Relaxed structures from a DFT study of Zn at the Σ11 (113)[1-10] symmetric tilt grain boundary in fcc Al

They can include metastable forms and reference structures, such as a clean host or a free molecule. Learned potentials proposed many of the starting structures, and made any amorphous part.

A periodic cell (255 Al and 1 Zn atoms), relaxed in r2SCAN:
256
Lattice="15.9786 0 0 0 15.9786 0 0 0 15.9786" pbc="T T T"
Al 0.001 0 0
Al 3.994 0 0
Al 7.986 0 0.001
Zn 11.979 0.003 0.001
Al 1.996 1.997 0
Al 5.991 1.997 0
Al 9.99 1.994 0.001
Al 13.975 1.992 0.001
Al 3.993 3.994 0
Al 7.99 3.994 0.002
Al 11.984 3.995 0.001
Al 15.975 3.992 0.001
Al 1.995 5.992 0
Al 5.992 5.992 0
Al 9.986 5.992 0.001
Al 13.98 5.991 0.001
Al -0.001 7.989 0.001
Al 3.994 7.99 0
Al 7.988 7.99 0
Al 11.983 7.99 0.001
Al 1.995 9.987 0.001
Al 5.992 9.988 0.001
Al 9.986 9.988 0
Al 13.98 9.987 0
Al 3.993 11.984 0.001
Al 7.991 11.986 0
Al 11.983 11.984 -0.001
Al 15.975 11.986 0
Al 1.996 13.982 0.001
Al 5.991 13.982 0.001
Al 9.991 13.986 -0.001
Al 13.975 13.987 -0.001
Al 1.996 0 1.998
Al 5.991 0 1.998
Al 9.99 0.001 1.993
Al 13.975 0.001 1.992
Al 3.994 1.998 1.998
Al 7.988 1.997 1.998
Al 11.983 1.993 1.993
Al 15.977 1.997 1.998
Al 1.996 3.995 1.998
Al 5.991 3.995 1.998
Al 9.986 3.994 1.998
Al 13.98 3.994 1.998
Al -0.001 5.992 1.999
Al 3.994 5.992 1.998
Al 7.989 5.992 1.999
Al 11.983 5.992 1.998
Al 1.996 7.989 1.998
Al 5.991 7.989 1.998
Al 9.986 7.99 1.998
Al 13.98 7.989 1.998
Al -0.001 9.987 1.998
Al 3.994 9.987 1.998
Al 7.989 9.987 1.998
Al 11.983 9.987 1.998
Al 1.996 11.984 1.998
Al 5.992 11.985 1.998
Al 9.986 11.985 1.998
Al 13.98 11.984 1.998
Al -0.001 13.981 1.998
Al 3.994 13.982 1.998
Al 7.989 13.982 1.998
Al 11.984 13.985 1.993
Al 3.993 0 3.995
Al 7.99 0.001 3.994
Al 11.984 0.001 3.995
Al 15.976 0.001 3.993
Al 1.996 1.998 3.995
Al 5.991 1.998 3.995
Al 9.986 1.998 3.994
Al 13.98 1.998 3.994
Al -0.001 3.996 3.996
Al 3.994 3.995 3.995
Al 7.989 3.995 3.995
Al 11.983 3.993 3.993
Al 1.996 5.992 3.996
Al 5.991 5.992 3.995
Al 9.985 5.992 3.996
Al 13.981 5.992 3.995
Al -0.001 7.989 3.996
Al 3.994 7.989 3.995
Al 7.989 7.989 3.995
Al 11.983 7.99 3.995
Al 1.997 9.986 3.996
Al 5.991 9.986 3.995
Al 9.986 9.987 3.995
Al 13.98 9.987 3.995
Al 0 11.983 3.996
Al 3.994 11.985 3.995
Al 7.988 11.984 3.996
Al 11.983 11.985 3.994
Al 1.996 13.982 3.995
Al 5.992 13.982 3.995
Al 9.986 13.981 3.994
Al 13.98 13.981 3.995
Al 1.995 0 5.992
Al 5.992 0 5.992
Al 9.986 0.001 5.992
Al 13.98 0.001 5.992
Al -0.001 1.998 5.992
Al 3.994 1.998 5.993
Al 7.989 1.998 5.992
Al 11.983 1.998 5.992
Al 1.996 3.995 5.993
Al 5.991 3.995 5.992
Al 9.985 3.995 5.993
Al 13.98 3.995 5.992
Al -0.001 5.993 5.993
Al 3.994 5.992 5.992
Al 7.989 5.992 5.993
Al 11.983 5.991 5.992
Al 1.996 7.989 5.992
Al 5.992 7.989 5.992
Al 9.986 7.989 5.992
Al 13.98 7.989 5.992
Al -0.001 9.986 5.993
Al 3.994 9.987 5.992
Al 7.989 9.986 5.993
Al 11.983 9.987 5.992
Al 1.997 11.984 5.993
Al 5.991 11.984 5.993
Al 9.986 11.984 5.992
Al 13.98 11.984 5.993
Al -0.001 13.981 5.992
Al 3.994 13.982 5.993
Al 7.989 13.981 5.992
Al 11.983 13.981 5.992
Al -0.001 0 7.99
Al 3.994 0 7.99
Al 7.988 0 7.99
Al 11.983 0 7.99
Al 1.996 1.998 7.99
Al 5.991 1.998 7.99
Al 9.986 1.998 7.99
Al 13.98 1.998 7.99
Al 3.994 3.995 7.989
Al 7.989 3.995 7.99
Al 11.983 3.995 7.99
Al 15.977 3.995 7.99
Al 1.996 5.992 7.99
Al 5.992 5.992 7.99
Al 9.986 5.992 7.99
Al 13.98 5.992 7.99
Al -0.001 7.989 7.99
Al 3.994 7.99 7.99
Al 7.989 7.99 7.99
Al 11.983 7.99 7.99
Al 1.996 9.987 7.99
Al 5.992 9.987 7.99
Al 9.986 9.987 7.99
Al 13.98 9.987 7.99
Al 3.994 11.984 7.991
Al 7.989 11.984 7.99
Al 11.983 11.984 7.99
Al 15.977 11.984 7.99
Al 1.996 13.981 7.99
Al 5.991 13.981 7.99
Al 9.986 13.981 7.99
Al 13.98 13.981 7.99
Al 1.995 0 9.988
Al 5.992 0 9.988
Al 9.986 0 9.988
Al 13.98 0 9.988
Al -0.001 1.998 9.988
Al 3.994 1.997 9.987
Al 7.989 1.998 9.988
Al 11.983 1.998 9.987
Al 1.997 3.995 9.987
Al 5.991 3.995 9.987
Al 9.986 3.995 9.987
Al 13.98 3.995 9.988
Al -0.001 5.993 9.987
Al 3.994 5.992 9.987
Al 7.989 5.993 9.987
Al 11.983 5.992 9.988
Al 1.996 7.99 9.987
Al 5.992 7.99 9.987
Al 9.986 7.99 9.988
Al 13.98 7.989 9.987
Al -0.001 9.986 9.987
Al 3.994 9.987 9.988
Al 7.989 9.986 9.987
Al 11.983 9.988 9.988
Al 1.997 11.983 9.987
Al 5.991 11.984 9.987
Al 9.986 11.984 9.987
Al 13.981 11.984 9.987
Al -0.001 13.981 9.987
Al 3.994 13.981 9.987
Al 7.989 13.981 9.988
Al 11.983 13.981 9.988
Al 3.993 0.001 11.985
Al 7.99 -0.001 11.987
Al 11.983 -0.001 11.984
Al 15.975 -0.001 11.987
Al 1.996 1.997 11.985
Al 5.992 1.998 11.985
Al 9.986 1.998 11.985
Al 13.98 1.998 11.985
Al -0.001 3.996 11.984
Al 3.994 3.994 11.985
Al 7.988 3.995 11.984
Al 11.983 3.994 11.986
Al 1.997 5.993 11.984
Al 5.991 5.993 11.984
Al 9.986 5.992 11.984
Al 13.98 5.992 11.984
Al 3.994 7.99 11.984
Al 7.989 7.99 11.984
Al 11.983 7.99 11.985
Al 15.977 7.99 11.984
Al 1.997 9.987 11.984
Al 5.991 9.987 11.984
Al 9.986 9.987 11.984
Al 13.981 9.987 11.984
Al 0 11.983 11.983
Al 3.994 11.984 11.984
Al 7.988 11.983 11.984
Al 11.983 11.987 11.987
Al 1.996 13.981 11.984
Al 5.992 13.981 11.985
Al 9.986 13.981 11.985
Al 13.981 13.981 11.985
Al 1.996 0 13.982
Al 5.991 0 13.982
Al 9.99 0 13.986
Al 13.975 -0.001 13.987
Al -0.001 1.998 13.982
Al 3.994 1.997 13.982
Al 7.989 1.998 13.982
Al 11.984 1.993 13.986
Al 1.996 3.995 13.982
Al 5.992 3.994 13.982
Al 9.986 3.994 13.982
Al 13.98 3.994 13.982
Al 3.994 5.992 13.982
Al 7.989 5.992 13.982
Al 11.983 5.992 13.982
Al 15.977 5.992 13.982
Al 1.996 7.99 13.982
Al 5.991 7.99 13.982
Al 9.986 7.99 13.981
Al 13.98 7.989 13.981
Al -0.001 9.987 13.981
Al 3.994 9.987 13.982
Al 7.989 9.987 13.981
Al 11.983 9.987 13.981
Al 1.996 11.984 13.982
Al 5.992 11.984 13.981
Al 9.986 11.985 13.982
Al 13.981 11.984 13.981
Al -0.001 13.981 13.981
Al 3.994 13.981 13.982
Al 7.989 13.982 13.982
Al 11.984 13.986 13.988

A periodic cell (256 Al and 1 Zn atoms), relaxed in r2SCAN:
257
Lattice="15.9786 0 0 0 15.9786 0 0 0 15.9786" pbc="T T T"
Al 0.033 0.032 0.005
Al 3.961 0.031 0.004
Al 9.986 1.998 0.004
Al 8 3.998 0.001
Al 11.972 3.998 0.001
Al 9.986 5.997 -0.001
Al 3.997 8 0
Al 7.992 7.994 -0.001
Al 11.979 7.994 -0.001
Al 15.975 8 0
Al 1.996 9.987 0.003
Al 5.997 9.987 -0.001
Al 9.986 9.987 0.001
Al 13.975 9.987 -0.001
Al 7.991 11.982 0
Al 11.981 11.982 0
Al 9.986 13.977 0
Al 7.999 15.975 0
Al 11.972 15.975 0
Zn 1.994 1.969 1.606
Al 9.986 -0.001 2.002
Al 7.989 1.998 2.006
Al 11.982 1.998 2.006
Al 6.037 4.048 2.002
Al 9.986 3.996 2.002
Al 13.933 4.049 2.002
Al 4.042 6.035 2.002
Al 8.006 6.01 2.001
Al 11.965 6.011 2.001
Al 15.93 6.035 2.002
Al 1.996 7.99 2.007
Al 6.008 8.006 2
Al 9.986 7.998 2.001
Al 13.963 8.006 2
Al 3.995 9.986 2.002
Al 7.996 9.987 2
Al 11.975 9.987 2
Al 15.976 9.986 2.002
Al 1.996 11.985 2.006
Al 6.01 11.966 2.001
Al 9.986 11.976 1.999
Al 13.961 11.966 2.001
Al 4.049 13.932 2.001
Al 15.923 13.933 2.001
Al 8.004 13.964 2
Al 11.967 13.964 2
Al 6.036 15.929 2.001
Al 13.935 15.928 2.001
Al 4.323 2.003 2.096
Al 15.645 2.004 2.096
Al 1.997 4.308 2.091
Al 1.997 15.629 2.107
Al 9.986 1.998 4.002
Al 4.025 4.032 4.035
Al 8.004 4.006 4.006
Al 11.967 4.006 4.007
Al 15.946 4.032 4.035
Al 6.006 6.009 4.01
Al 9.986 6.002 4.003
Al 13.965 6.01 4.01
Al 4.005 8.006 4.007
Al 7.994 7.996 4.004
Al 11.977 7.996 4.004
Al 15.967 8.006 4.007
Al 1.996 9.986 4.004
Al 6.001 9.986 4.003
Al 9.986 9.988 4.003
Al 13.97 9.986 4.003
Al 4.004 11.967 4.008
Al 7.997 11.976 4.004
Al 11.975 11.976 4.004
Al 15.967 11.967 4.008
Al 6.007 13.966 4.009
Al 9.986 13.972 4.002
Al 13.964 13.966 4.009
Al 4.03 15.943 4.034
Al 15.941 15.943 4.034
Al 8.004 15.969 4.005
Al 11.968 15.969 4.006
Al 1.996 1.998 4.102
Al 6.064 1.999 4.077
Al 13.906 1.999 4.077
Al 1.996 6.061 4.073
Al 1.996 13.9 4.083
Al 4.011 1.999 6.006
Al 8.016 1.998 6.021
Al 11.955 1.998 6.021
Al 15.96 1.999 6.006
Al 1.996 4.014 6.008
Al 6.005 4.005 6.014
Al 9.986 4.003 6.003
Al 13.967 4.005 6.014
Al 4.002 6.007 6.012
Al 7.993 5.998 6.001
Al 11.978 5.998 6.001
Al 15.969 6.006 6.012
Al 1.996 8.015 6.019
Al 5.996 7.994 6.001
Al 9.986 7.994 6.001
Al 13.975 7.994 6.001
Al 4.002 9.986 6.003
Al 7.993 9.986 6.002
Al 11.979 9.986 6.002
Al 15.97 9.985 6.003
Al 1.996 11.953 6.027
Al 5.997 11.979 6
Al 9.986 11.98 6.002
Al 13.974 11.979 6
Al 4.003 13.966 6.015
Al 7.992 13.976 6
Al 11.979 13.976 6
Al 15.969 13.966 6.015
Al 1.996 15.962 6.006
Al 6.005 15.971 6.012
Al 9.986 15.971 6.003
Al 13.966 15.971 6.012
Al 1.996 1.998 7.984
Al 5.998 1.997 7.999
Al 9.986 1.999 8.001
Al 13.973 1.997 7.999
Al 3.997 3.999 7.995
Al 7.995 4.002 7.997
Al 11.976 4.002 7.997
Al 15.974 3.999 7.996
Al 1.996 6 7.999
Al 5.997 6 7.995
Al 9.986 5.998 7.997
Al 13.974 6 7.995
Al 3.999 7.997 7.998
Al 7.991 7.993 7.996
Al 11.98 7.993 7.996
Al 15.972 7.997 7.998
Al 1.996 9.986 8.002
Al 5.996 9.986 7.997
Al 9.986 9.987 7.998
Al 13.975 9.986 7.997
Al 4 11.976 7.999
Al 7.992 11.98 7.996
Al 11.98 11.98 7.996
Al 15.971 11.976 7.999
Al 1.996 13.972 8
Al 5.998 13.974 7.996
Al 9.986 13.975 7.997
Al 13.973 13.974 7.996
Al 3.995 15.975 7.995
Al 7.997 15.971 8
Al 11.975 15.971 8
Al 15.976 15.975 7.995
Al 1.996 -0.001 9.985
Al -0.001 1.998 9.984
Al 3.994 1.998 9.984
Al 8.003 1.998 9.98
Al 11.969 1.998 9.98
Al 1.996 3.995 9.983
Al 6.002 4.002 9.979
Al 9.986 4.002 9.991
Al 13.969 4.002 9.979
Al 3.999 6.003 9.979
Al 7.992 5.999 9.991
Al 11.98 5.999 9.991
Al 15.972 6.003 9.979
Al 1.996 8.004 9.979
Al 5.997 7.994 9.991
Al 9.986 7.995 9.992
Al 13.975 7.994 9.991
Al 3.999 9.987 9.991
Al 7.992 9.987 9.992
Al 11.979 9.987 9.992
Al 15.972 9.987 9.991
Al 1.996 11.97 9.981
Al 5.996 11.981 9.993
Al 9.986 11.979 9.992
Al 13.975 11.981 9.993
Al 3.999 13.971 9.981
Al 7.993 13.975 9.992
Al 11.978 13.975 9.992
Al 15.972 13.971 9.981
Al 6.001 15.972 9.98
Al 9.986 15.974 9.99
Al 13.971 15.972 9.98
Al 6.037 1.998 11.941
Al 13.935 1.998 11.941
Al 1.996 6.043 11.938
Al 1.996 13.938 11.942
Al 1.996 1.996 12.004
Al 9.986 1.997 11.982
Al 4.011 4.013 11.954
Al 7.997 4.003 11.982
Al 11.974 4.003 11.982
Al 15.961 4.013 11.954
Al 5.998 5.999 11.98
Al 9.986 6 11.986
Al 13.974 5.999 11.981
Al 4 7.998 11.981
Al 7.992 7.994 11.986
Al 11.979 7.994 11.986
Al 15.971 7.998 11.982
Al 1.996 9.986 11.982
Al 5.997 9.988 11.986
Al 9.986 9.986 11.985
Al 13.974 9.988 11.986
Al 4.001 11.976 11.982
Al 7.991 11.982 11.988
Al 11.981 11.982 11.988
Al 15.971 11.976 11.983
Al 5.997 13.973 11.981
Al 9.986 13.975 11.987
Al 13.975 13.973 11.981
Al 4.01 15.96 11.953
Al 7.995 15.972 11.982
Al 11.976 15.972 11.982
Al 15.961 15.961 11.953
Al 4.136 1.997 13.871
Al 15.836 1.997 13.871
Al 1.996 4.143 13.865
Al 1.996 15.839 13.875
Al 7.998 1.997 13.972
Al 11.973 1.997 13.972
Al 6.009 4.015 13.976
Al 9.986 3.998 13.98
Al 13.963 4.015 13.976
Al 4.014 6.012 13.975
Al 7.994 5.998 13.983
Al 11.978 5.998 13.983
Al 15.958 6.012 13.975
Al 1.996 8 13.97
Al 5.998 7.996 13.982
Al 9.986 7.994 13.983
Al 13.974 7.996 13.982
Al 3.996 9.987 13.979
Al 7.993 9.988 13.982
Al 11.979 9.988 13.982
Al 15.975 9.987 13.979
Al 1.996 11.972 13.971
Al 5.997 11.979 13.982
Al 9.986 11.981 13.982
Al 13.975 11.979 13.982
Al 4.013 13.965 13.977
Al 7.994 13.975 13.982
Al 11.977 13.975 13.982
Al 15.959 13.965 13.978
Al 6.006 15.958 13.978
Al 9.986 15.976 13.98
Al 13.965 15.958 13.978
Al 1.997 2.013 15.285
Al 6.024 1.997 15.954
Al 13.947 1.997 15.954
Al 0.019 3.972 15.977
Al 3.974 3.973 15.976
Al 1.996 6.023 15.956
Al 5.994 5.995 15.976
Al 13.978 5.995 15.976
Al 3.998 11.972 15.977
Al 15.974 11.972 15.977
Al 1.996 13.946 15.95
Al 5.993 13.981 15.972
Al 13.979 13.981 15.972

A periodic cell (153 Al and 1 Zn atoms), relaxed in r2SCAN with the first 21 atoms held:
154
Lattice="9.8863 4.6841 0 0 9.3683 0 0 0 26.8784" pbc="T T T"
Al 2.118 2.366 0
Al 4.943 2.366 0
Al 0.706 7.05 0
Al 3.531 7.05 0
Al 6.355 7.05 0
Al 9.18 7.05 0
Al 7.768 11.734 0
Al 2.118 4.904 1.335
Al 4.943 4.904 1.335
Al 7.768 4.904 1.335
Al 0.706 9.588 1.335
Al 3.531 9.588 1.335
Al 6.355 9.588 1.335
Al 9.18 9.588 1.335
Al 2.118 4.904 25.543
Al 4.943 4.904 25.543
Al 7.768 4.904 25.543
Al 0.706 9.588 25.543
Al 3.531 9.588 25.543
Al 6.355 9.588 25.543
Al 9.18 9.588 25.543
Al 0.707 2.769 2.467
Al 3.531 2.769 2.467
Al 2.118 7.454 2.468
Al 4.944 7.454 2.468
Al 7.769 7.454 2.468
Al 6.356 12.138 2.468
Al 9.181 12.138 2.468
Al 0.705 5.33 3.719
Al 3.53 5.328 3.718
Al 6.355 5.329 3.719
Al 9.179 5.329 3.718
Al 2.117 10.013 3.718
Al 4.942 10.013 3.718
Al 7.767 10.014 3.719
Al 2.119 3.194 4.9
Al 4.943 3.195 4.9
Al 0.705 7.88 4.9
Al 3.53 7.88 4.9
Al 6.357 7.879 4.901
Al 9.181 7.88 4.9
Al 7.768 12.564 4.9
Al 0.707 1.065 6.129
Al 2.119 5.749 6.129
Al 4.945 5.748 6.129
Al 7.769 5.749 6.128
Al 3.531 10.433 6.129
Al 6.355 10.433 6.129
Al 9.18 10.434 6.128
Al 0.705 3.616 7.316
Al 3.53 3.616 7.319
Al 6.354 3.615 7.316
Al 2.116 8.3 7.317
Al 4.941 8.3 7.316
Al 7.766 8.3 7.316
Al 9.178 12.984 7.316
Al 2.118 1.487 8.549
Al 0.706 6.168 8.545
Al 3.531 6.17 8.542
Al 6.354 6.167 8.545
Al 9.179 6.169 8.544
Al 4.942 10.855 8.548
Al 7.767 10.852 8.543
Al 2.121 4.037 9.733
Al 4.94 4.037 9.734
Al 7.765 4.034 9.728
Al 0.705 8.718 9.726
Al 3.53 8.718 9.729
Al 6.355 8.718 9.726
Al 9.182 8.718 9.728
Al 0.705 1.911 10.973
Al 3.531 1.921 10.982
Al 2.122 6.589 10.978
Al 4.939 6.588 10.976
Al 7.765 6.591 10.974
Al 6.356 11.278 10.975
Al 9.183 11.276 10.975
Al 0.719 4.461 12.111
Zn 3.527 4.467 12.079
Al 6.334 4.46 12.11
Al 9.174 4.46 12.106
Al 2.115 9.145 12.104
Al 4.939 9.143 12.103
Al 7.766 9.142 12.106
Al 2.131 2.315 13.432
Al 0.716 6.999 13.437
Al 3.542 7.001 13.425
Al 6.369 6.997 13.436
Al 9.193 6.999 13.436
Al 4.954 11.679 13.432
Al 7.779 11.683 13.436
Al 3.553 4.46 14.711
Al 0.724 4.458 14.771
Al 6.383 4.458 14.769
Al 9.205 4.461 14.771
Al 2.142 9.146 14.769
Al 4.967 9.145 14.768
Al 7.791 9.145 14.77
Al 0.722 1.913 15.9
Al 3.548 1.921 15.889
Al 2.138 6.592 15.888
Al 4.957 6.592 15.888
Al 7.784 6.598 15.901
Al 6.374 11.279 15.9
Al 9.198 11.281 15.902
Al 2.141 4.038 17.14
Al 4.957 4.037 17.14
Al 3.55 8.72 17.149
Al 7.786 4.036 17.154
Al 0.726 8.719 17.154
Al 6.373 8.719 17.154
Al 9.199 8.72 17.154
Al 2.134 1.488 18.33
Al 0.721 6.171 18.33
Al 3.545 6.172 18.327
Al 6.368 6.171 18.33
Al 9.195 6.172 18.333
Al 4.957 10.856 18.33
Al 7.782 10.855 18.333
Al 0.719 3.617 19.557
Al 3.542 3.617 19.557
Al 6.365 3.616 19.557
Al 2.131 8.299 19.559
Al 4.954 8.299 19.56
Al 7.779 8.3 19.561
Al 9.192 12.984 19.561
Al 0.716 1.064 20.748
Al 2.128 5.748 20.747
Al 4.952 5.748 20.747
Al 7.777 5.748 20.748
Al 3.541 10.431 20.748
Al 6.365 10.431 20.747
Al 9.19 10.431 20.748
Al 2.125 3.192 21.976
Al 4.95 3.192 21.976
Al 0.713 7.875 21.976
Al 3.538 7.875 21.976
Al 6.362 7.876 21.976
Al 9.187 7.875 21.977
Al 7.774 12.559 21.976
Al 0.708 5.327 23.156
Al 3.534 5.327 23.156
Al 6.358 5.327 23.156
Al 9.183 5.327 23.157
Al 2.122 10.011 23.157
Al 4.947 10.012 23.157
Al 7.77 10.011 23.157
Al 0.709 2.767 24.411
Al 3.534 2.767 24.411
Al 2.121 7.451 24.41
Al 4.946 7.451 24.41
Al 7.77 7.451 24.411
Al 6.359 12.135 24.411
Al 9.183 12.134 24.411

A periodic cell (153 Al and 1 Zn atoms), relaxed in r2SCAN with the first 21 atoms held:
154
Lattice="9.8863 4.6841 0 0 9.3683 0 0 0 26.8784" pbc="T T T"
Al 2.118 2.366 0
Al 4.943 2.366 0
Al 0.706 7.05 0
Al 3.531 7.05 0
Al 6.355 7.05 0
Al 9.18 7.05 0
Al 7.768 11.734 0
Al 2.118 4.904 1.335
Al 4.943 4.904 1.335
Al 7.768 4.904 1.335
Al 0.706 9.588 1.335
Al 3.531 9.588 1.335
Al 6.355 9.588 1.335
Al 9.18 9.588 1.335
Al 2.118 4.904 25.543
Al 4.943 4.904 25.543
Al 7.768 4.904 25.543
Al 0.706 9.588 25.543
Al 3.531 9.588 25.543
Al 6.355 9.588 25.543
Al 9.18 9.588 25.543
Al 0.706 2.769 2.466
Al 3.532 2.769 2.466
Al 2.118 7.454 2.467
Al 4.943 7.453 2.467
Al 7.768 7.453 2.466
Al 6.357 12.137 2.466
Al 9.181 12.137 2.467
Al 0.704 5.329 3.718
Al 3.53 5.329 3.718
Al 6.355 5.329 3.716
Al 9.179 5.328 3.716
Al 2.117 10.012 3.717
Al 4.942 10.013 3.717
Al 7.767 10.013 3.717
Al 2.118 3.193 4.899
Al 4.944 3.194 4.9
Al 0.705 7.877 4.899
Al 3.53 7.877 4.898
Al 6.355 7.879 4.898
Al 9.18 7.878 4.899
Al 7.767 12.562 4.897
Al 0.706 1.062 6.126
Al 2.118 5.746 6.128
Al 4.943 5.747 6.127
Al 7.768 5.747 6.126
Al 3.531 10.431 6.127
Al 6.356 10.431 6.127
Al 9.18 10.431 6.127
Al 0.704 3.614 7.314
Al 3.529 3.613 7.315
Al 6.354 3.614 7.313
Al 2.115 8.297 7.314
Al 4.94 8.298 7.313
Al 7.765 8.299 7.313
Al 9.178 12.981 7.312
Al 2.117 1.482 8.543
Al 0.705 6.165 8.543
Al 3.528 6.165 8.544
Al 6.353 6.167 8.541
Al 9.178 6.166 8.542
Al 4.941 10.851 8.542
Al 7.766 10.851 8.541
Al 2.117 4.031 9.728
Al 4.942 4.031 9.724
Al 7.767 4.032 9.723
Al 0.704 8.717 9.724
Al 3.529 8.717 9.724
Al 6.353 8.717 9.722
Al 9.178 8.716 9.723
Al 0.708 1.909 10.975
Al 3.527 1.91 10.977
Al 2.118 6.592 10.976
Al 4.942 6.592 10.973
Al 7.768 6.592 10.972
Al 6.354 11.277 10.972
Al 9.179 11.277 10.973
Al 0.7 4.458 12.106
Al 3.526 4.456 12.107
Al 6.351 4.457 12.104
Al 9.175 4.459 12.104
Al 2.114 9.145 12.105
Al 4.939 9.143 12.104
Al 7.764 9.141 12.105
Zn 2.124 2.301 13.434
Al 0.718 6.999 13.436
Al 3.541 6.998 13.435
Al 6.368 6.997 13.435
Al 9.204 6.999 13.436
Al 4.939 11.685 13.435
Al 7.776 11.682 13.435
Al 0.729 4.462 14.768
Al 3.556 4.463 14.769
Al 6.38 4.464 14.769
Al 9.204 4.464 14.77
Al 4.966 9.149 14.769
Al 7.792 9.147 14.769
Al 2.142 9.152 14.768
Al 0.726 1.917 15.895
Al 3.546 1.918 15.895
Al 2.136 6.601 15.897
Al 4.96 6.601 15.9
Al 7.786 6.601 15.9
Al 6.372 11.286 15.899
Al 9.198 11.285 15.9
Al 2.138 4.038 17.149
Al 4.965 4.039 17.153
Al 7.789 4.04 17.153
Al 0.727 8.724 17.152
Al 3.55 8.724 17.153
Al 6.374 8.724 17.154
Al 9.198 8.722 17.153
Al 2.133 1.49 18.331
Al 0.722 6.173 18.331
Al 3.546 6.174 18.332
Al 6.371 6.175 18.333
Al 9.195 6.175 18.332
Al 4.958 10.858 18.332
Al 7.783 10.858 18.333
Al 0.717 3.617 19.56
Al 3.542 3.618 19.561
Al 6.368 3.618 19.562
Al 2.131 8.301 19.562
Al 4.955 8.302 19.563
Al 7.779 8.303 19.562
Al 9.192 12.986 19.562
Al 0.716 1.065 20.749
Al 2.129 5.748 20.749
Al 4.953 5.749 20.749
Al 7.777 5.75 20.749
Al 3.542 10.433 20.75
Al 6.366 10.433 20.75
Al 9.19 10.433 20.749
Al 2.126 3.193 21.977
Al 4.95 3.193 21.978
Al 0.713 7.876 21.977
Al 3.539 7.876 21.978
Al 6.362 7.877 21.978
Al 9.186 7.876 21.977
Al 7.775 12.561 21.978
Al 0.709 5.327 23.157
Al 3.534 5.328 23.157
Al 6.358 5.329 23.158
Al 9.183 5.328 23.157
Al 2.123 10.012 23.157
Al 4.947 10.012 23.157
Al 7.771 10.012 23.157
Al 0.709 2.767 24.412
Al 3.534 2.767 24.412
Al 2.121 7.45 24.412
Al 4.946 7.451 24.411
Al 7.77 7.451 24.412
Al 6.358 12.135 24.412
Al 9.183 12.134 24.412
